| crystal | system | functional | remark | result |
|---|---|---|---|---|
| bare Ru(0001) | reaction Ru(EtCp)(dmpd) → C14H19Ru* + H* (by C-H scission; Ru(EtCp)(dmpd) = (2,4-dimethylpentadienyl)(ethylcyclopentadienyl)ruthenium) at a full inhibitor layer of trimethoxy(propyl)silane (bound by Si(nPr)(OMe)3 → SiC6H15O3* + ½ H2; 1.9 per nm²), 1.57 nm² cell, gas at 10 Pa | transition-state theory on r²SCAN+rVV10 | not checked against measurements; a product has no bond to the surface, and might desorb; an unconfirmed saddle; with estimated vibrations | log10(k_−1/s⁻¹) for the reverse step at 250 °C 7.4 |
| clean TiSi2(001) with the C54 structure | reaction Ru(tmm)(CO)3 → Ru(tmm)(CO)2* + CO* (Ru(tmm)(CO)3 = tricarbonyl(trimethylenemethane)ruthenium) at a full inhibitor layer of acetylacetone (enol) (bound by Hacac → C5H7O2* + H*; 2.6 per nm²), less one molecule per cell,, 1.57 nm² cell, gas at 10 Pa | transition-state theory on r²SCAN+rVV10 | not checked against measurements; from a constrained structure, not a true saddle; other bonds change too; the inhibitors move aside, over an unknown barrier; the slab has a lower form; with estimated vibrations | log10(k_−1/s⁻¹) for the reverse step at 250 °C 5.1 |
| hydroxylated m-ZrO2(-111) with 4.5 bridging OH/nm² | reaction [C4H10O3P]H* + Hf(NMe2)4 → [C4H10O3P]Hf(NMe2)3* + HNMe2 (Hf(NMe2)4 = tetrakis(dimethylamido)hafnium) at a full inhibitor layer of butylphosphonic acid (bound by BuPO3H2 + OH* → PC4H10O3* + H2O; 4.5 per nm²), 1.33 nm² cell, gas at 10 Pa | transition-state theory on HSE06-D3(BJ)//r²SCAN+rVV10 | not checked against measurements; a product has no bond to the surface, and might desorb; an unconfirmed saddle; other bonds change too; the reference layer relaxed to a lower form; with estimated vibrations | log10(k_−1/s⁻¹) for the reverse step at 250 °C 1.2 |
| clean Cu(111) surface | reaction HfCp(NMe2)3 → C11H22HfN3* + H* (by C-H scission; HfCp(NMe2)3 = (cyclopentadienyl)tris(dimethylamido)hafnium) at a full inhibitor layer of 1,3-dimethylimidazol-2-ylidene (bound by IMe → C5H7N2* + ½ H2; 3.4 per nm²), 1.48 nm² cell, gas at 10 Pa | transition-state theory on rev-vdW-DF2//r²SCAN+rVV10 | not checked against measurements; a product has no bond to the surface, and might desorb; the inhibitors move aside, over an unknown barrier; with estimated vibrations | log10(k_−1/s⁻¹) for the reverse step at 250 °C 8.0 |
| clean W(110) surface | reaction HfCp2Me2 → Hf(C5H5)2Me* + Me* (HfCp2Me2 = bis(cyclopentadienyl)dimethylhafnium), 1.13 nm² cell, gas at 10 Pa | transition-state theory on optB88-vdW//r²SCAN+rVV10 | r2SCAN+rVV10 missed its lab check on sticking probabilities | log10(k_−1/s⁻¹) for the reverse step at 250 °C 4.6 |
| a-Al2O3 (7.2 OH/nm²) | reaction O-H* + MoOCl4 → O-MoOCl3* + HCl, 1.11 nm² cell, gas at 10 Pa | transition-state theory on rev-vdW-DF2//r²SCAN+rVV10 | this method missed its lab check on sticking probabilities; one patch of a glass that a learned potential made; other bonds change too; the slab has a lower form | log10(k_−1/s⁻¹) for the reverse step at 250 °C 8.3; log10 of the reactive sticking probability at 250 °C 0.0 |
| a-SiO2 (4.1 OH/nm²) | reaction O-H* + Hf(NMe2)4 → O-Hf(NMe2)3* + HNMe2 (Hf(NMe2)4 = tetrakis(dimethylamido)hafnium) at a full inhibitor layer of 2,2,6,6-tetramethyl-3,5-heptanedione (enol) (bound by Hthd + OH* → C11H19O2* + H2O; 1.4 per nm²), less one molecule per cell,, 1.45 nm² cell, gas at 10 Pa | transition-state theory on ωB97M-V//r²SCAN+rVV10 | not checked against measurements; from a constrained structure, not a true saddle; one patch of a glass that a learned potential made; other bonds change too; the slab has a lower form; with estimated vibrations | log10(k_−1/s⁻¹) for the reverse step at 250 °C -14.2 |
| TiN(111) with θ(O) = 1 at the next N sites and θ(H) = 1/3 on top of the O | reaction O-H* + HfCl4 → O-HfCl3* + HCl, 0.93 nm² cell, gas at 10 Pa | transition-state theory on rev-vdW-DF2//r²SCAN+rVV10 | this method missed its lab check on sticking probabilities; a higher saddle may lie on the way; other bonds change too | log10(k_−1/s⁻¹) for the reverse step at 250 °C 6.4; log10 of the reactive sticking probability at 250 °C 0.0 |
| disordered RuO2 layer on Ru(0001), with 3.8 OH per nm² (a model of ruthenium's native oxide) | reaction Ru(EtCp)2 → C14H17Ru* + H* (by C-H scission; Ru(EtCp)2 = bis(ethylcyclopentadienyl)ruthenium) at a full inhibitor layer of (dimethylamino)trimethylsilane (bound by SiMe3(NMe2) + H* → SiC3H9* + C2H7N; 2.5 per nm²), 1.57 nm² cell, gas at 10 Pa | transition-state theory on rev-vdW-DF2//r²SCAN+rVV10 | not checked against measurements; a product has no bond to the surface, and might desorb; from a constrained structure, not a true saddle; its electronic state is in doubt; one patch of a glass that a learned potential made; with estimated vibrations | log10(k_−1/s⁻¹) for the reverse step at 250 °C 8.2 |
| a-HfO2 (6.7 OH/nm²) | reaction O-H* + Hf(OtBu)4 → O-Hf(OtBu)3* + tBuOH (Hf(OtBu)4 = tetrakis(tert-butoxo)hafnium) at a full inhibitor layer of aniline (bound by aniline + OH* → C6H6N* + H2O; 4.2 per nm²), less one molecule per cell,, 1.19 nm² cell, gas at 10 Pa | transition-state theory on optB88-vdW//r²SCAN+rVV10 | not checked against measurements; a surface atom is drawn up, over an unknown barrier; an unconfirmed saddle; one patch of a glass that a learned potential made; with estimated vibrations | log10(k_−1/s⁻¹) for the reverse step at 250 °C 12.4; log10 of the reactive sticking probability at 250 °C -9.4 |
| 4H-SiC(0001), with one OH on each top Si atom | reaction O-H* + MoF6 → O-MoF5* + HF, 0.98 nm² cell, gas at 10 Pa | transition-state theory on HSE06-D3(BJ)//r²SCAN+rVV10 | r2SCAN+rVV10 missed its lab check on sticking probabilities; a higher saddle may lie on the way; on the hexagonally stacked one of this polytype's two terraces | log10(k_−1/s⁻¹) for the reverse step at 250 °C 7.9; log10 of the reactive sticking probability at 250 °C -4.7 |
| AlN(0001) with three NH2 and one NH3 per four surface Al atoms | reaction N-H* + Ru(cymene)(chd) → N-Ru(cymene)(chd·H)* (Ru(cymene)(chd) = (1,3-cyclohexadiene)(p-cymene)ruthenium), 1.00 nm² cell, gas at 10 Pa | transition-state theory on rev-vdW-DF2//r²SCAN+rVV10 | this method missed its lab check on sticking probabilities; a higher saddle may lie on the way; a lower path may exist; crowded by its periodic images; includes a surface proton's move; the polar slab has an unscreened field | log10(k_−1/s⁻¹) for the reverse step at 250 °C 6.3 |
| Cu2O(100) with 5.6 bridging OH per 100 Å² (model for the native oxide on copper) | reaction C3H9OSi* + H2 → C3H10OSi + H* at a full inhibitor layer of (dimethylamino)trimethylsilane (bound by SiMe3(NMe2) + H* → SiC3H9* + C2H7N; 2.8 per nm²), 1.43 nm² cell, gas at 10 Pa | transition-state theory on r²SCAN+rVV10 | this method missed its lab check on layers' densities and losses; a higher saddle may lie on the way | log10(k_−1/s⁻¹) for the reverse step at 250 °C 11.5; log10 of the reactive sticking probability at 250 °C -11.1 |
| a-TiO2 (4.1 OH/nm²) | reaction MoCl5 → MoCl4* + Cl* (with one of the surface's O pulled off it and onto the Mo), 1.46 nm² cell, gas at 10 Pa | transition-state theory on HSE06-D3(BJ)//r²SCAN+rVV10 | r2SCAN+rVV10 missed its lab check on sticking probabilities; a higher saddle may lie on the way; one patch of a glass that a learned potential made; other bonds change too | log10(k_−1/s⁻¹) for the reverse step at 250 °C 3.8 |
| bare Ta(110) | reaction HfCl4 → HfCl2* + Cl* + Cl* (in which further bonds part too), 1.23 nm² cell, gas at 10 Pa | transition-state theory on r²SCAN+rVV10 | this method missed its lab check on sticking probabilities; a higher saddle may lie on the way; other bonds change too | log10(k_−1/s⁻¹) for the reverse step at 250 °C 8.7 |
| clean Co(0001) surface | reaction MoO2Br2 → MoO2Br* + Br*, 0.84 nm² cell, gas at 10 Pa | transition-state theory on r²SCAN+rVV10 | this method missed its lab check on sticking probabilities | log10(k_−1/s⁻¹) for the reverse step at 250 °C 9.0 |
| amorphous Si3N4 with 4.3 NH2 and 4.3 NH per 100 Å² of surface | reaction C5H9O2* + H2 → tBuCOOH + H* at a full inhibitor layer of pivalic acid (bound by tBuCOOH + NH2* → C5H9O2* + NH3; 3.4 per nm²), 1.16 nm² cell, gas at 10 Pa | transition-state theory on rev-vdW-DF2//r²SCAN+rVV10 | r2SCAN+rVV10 missed its lab check on layers' densities and losses; a higher saddle may lie on the way; its edge-sharing tetrahedra may be unusually reactive; one patch of a glass that a learned potential made; the slab has a lower form | log10(k_−1/s⁻¹) for the reverse step at 250 °C -4.0; log10 of the reactive sticking probability at 250 °C -21.2 |
| clean Mo(110) surface | reaction MoCl5 → MoCl4* + Cl* at a full inhibitor layer of bis(dimethylamino)dimethylsilane (bound by SiMe2(NMe2)2 → SiC6H17N2* + ½ H2; 2.0 per nm²), 1.54 nm² cell, gas at 10 Pa | transition-state theory on rev-vdW-DF2//r²SCAN+rVV10 | not checked against measurements; from a constrained structure, not a true saddle; other bonds change too; the inhibitors move aside, over an unknown barrier; with estimated vibrations | log10(k_−1/s⁻¹) for the reverse step at 400 °C 5.5 |
| amorphous WO3 slab with a surface OH density of 4.1 per nm², modeling the native oxide on tungsten | reaction [C4H12NSi]H* + MoO2Cl2 → [C4H12NSi]MoO2Cl* + HCl at a full inhibitor layer of bis(dimethylamino)dimethylsilane (bound by SiMe2(NMe2)2 + 2 H* → SiC4H13N* + C2H7N; 2.0 per nm²), 1.46 nm² cell, gas at 10 Pa | transition-state theory on ωB97M-V//r²SCAN+rVV10 | not checked against measurements; a product has no bond to the surface, and might desorb; from a constrained structure, not a true saddle; one patch of a glass that a learned potential made; other bonds change too; the reference layer relaxed to a lower form; with estimated vibrations | log10(k_−1/s⁻¹) for the reverse step at 400 °C 8.0 |